DFT (PBEsol) gives AlN in P63/mmc (+1.5% uniaxial strain along [11-20]) a minimum optical phonon frequency ω_min at the Γ point (imaginary modes negative) of 170.3 cm⁻¹.